## La(111) on YOF(0001) (rhombohedral oxyfluoride structure)
r2SCAN+rVV10 with HSE06 band edges results
Schottky barrier to the conduction band: 1.61 eV

## TaSi2 on GaAs(001)
r2SCAN with HSE06 band edges results
remark: this method failed a lab check: a barrier's change between two contacts on one III–V crystal; this method failed a lab check: a barrier's change between two nitrides or other such compounds on Si or Ge
Schottky barrier to the conduction band: 0.47 eV
Schottky barrier to the valence band: 0.76 eV
experiment: TaSi2 on GaAs: Schottky barrier for electrons 0.79 eV (n-type, sputtered TaSi2 contact, anneal state unclear)

## film of Ca0.7La0.3O1.15 on GaN
r2SCAN with hybrid band edges results
remark: a learned potential made the glass; this method failed a lab check: barrier for electrons
conduction band offset of the insulator with respect to the semiconductor: 1.072 eV

## monolayer Sb2Te3 on NiTe2
r2SCAN+rVV10 with HSE06 band edges results
remark: this method failed a lab check: a barrier's change between two contacts, against spectra
Schottky barrier to the conduction band: 0.069 eV
Schottky barrier to the valence band: 0.665 eV

## cubic TiNiSn(110) with an orthorhombic Pd3Te2(010) overlayer
r2SCAN+rVV10 with HSE06 band edges results
remark: this method failed a lab check: a barrier's change between two metals on one substrate
Schottky barrier to the conduction band: 0.00 eV
Schottky barrier to the valence band: 0.60 eV

## film of B0.7Dy0.3O1.5 on 4H-SiC
r2SCAN with hybrid band edges results
remark: a learned potential made the glass; this method failed a lab check: barrier for electrons; 4f levels left out
conduction band offset of the insulator with respect to the semiconductor: 2.364 eV

## 1L WSSe (S side down) in contact with Cd(10-10)
r2SCAN+rVV10 with HSE06 band edges results
remark: this method failed a lab check: a barrier's change between two contacts, against spectra
Schottky barrier to the conduction band: 0.39 eV
Schottky barrier to the valence band: 1.54 eV

## Cr(110) on top of wolframite-type ZnWO4(010)
r2SCAN+rVV10 with HSE06 band edges results
Schottky barrier to the conduction band: 0.67 eV

## Fm-3m CoSi2(111) on Fd-3m Si(111)
r2SCAN+rVV10 with HSE06 band edges results
remark: this method failed a lab check: a barrier's change between two metals on one substrate
Schottky barrier to the conduction band: 0.60 eV
Schottky barrier to the valence band: 0.51 eV
experiment: CoSi2 on Si: Schottky barrier for electrons 0.67 eV (single crystal, film, (111) face, type B epitaxial interface, possibly 8-fold), Schottky barrier for holes 0.43 eV (low-doped p-type)

## Nb3Te/6H-SiC(000-1) stack
r2SCAN with HSE06 band edges results
remark: this method failed its lab check
Schottky barrier to the conduction band: 1.42 eV
Schottky barrier to the valence band: 1.49 eV

## cubic GaP(110) with a trigonal Ti2O(01-11) overlayer
r2SCAN+rVV10 with HSE06 band edges results
remark: this method failed a lab check: a barrier's change between two metals on one substrate
Schottky barrier to the conduction band: 1.26 eV
Schottky barrier to the valence band: 0.95 eV

## HfC/Ga2AsP(001) stack
r2SCAN with HSE06 band edges results
remark: this method failed a lab check: a barrier's change between two contacts on one III–V crystal; this method failed a lab check: a barrier's change between two nitrides or other such compounds on Si or Ge
Schottky barrier to the conduction band: 0.75 eV
Schottky barrier to the valence band: 1.06 eV

## Re on Si(110)
r2SCAN with HSE06 band edges results
Schottky barrier to the conduction band: 0.48 eV
Schottky barrier to the valence band: 0.64 eV
experiment: Re on Si: Schottky barrier for electrons 0.77 eV ((100) face, n-type Si, polycrystalline metal, I-V)

## rhombohedral InF3(0001) with a cubic LaZn(111) overlayer
r2SCAN+rVV10 with HSE06 band edges results
remark: this method failed a lab check: a barrier's change between two metals on one substrate
Schottky barrier to the conduction band: -0.06 eV
Schottky barrier to the valence band: 6.50 eV

## film of Ti0.6Y0.4O1.8 on 1L WS2
r2SCAN with hybrid band edges results
remark: a learned potential made the glass; this method failed its lab check
conduction band offset of the insulator with respect to the semiconductor: 1.082 eV
valence band offset of the semiconductor with respect to the insulator: 1.915 eV

## N-doped TiSi(101)/Si(001) interface (N on Si site), 1.69×10¹⁴ cm⁻²
DFT-HSE06 results
remark: another sort of site lies lower; a lone dopant may differ; an idealized interface; the same calculation in r2SCAN failed its lab check
electron Schottky barrier height: 0.70 eV
p-type Schottky barrier height: 0.46 eV